Simulation summary

amorphous InGaZnO4, In atom (bonded to 6 O; 3.47 Å from the defect) at an O vacancy holding one H (charge +1; as H on metal; the missing O was bonded to 2 Ga and 1 Zn; nearest metals Ga at 1.8 Å, Zn at 2.0 Å, Ga at 2.8 Å, In at 2.9 Å and In at 3.4 Å) by HSE06 on r²SCAN geometries (remark: such values missed their lab check, which had only other elements; a learned potential made the glass; includes a lasting rearrangement of the glass; the sign means little, as η is near 1) → ¹¹⁵In quadrupolar coupling constant C_Q -150 MHz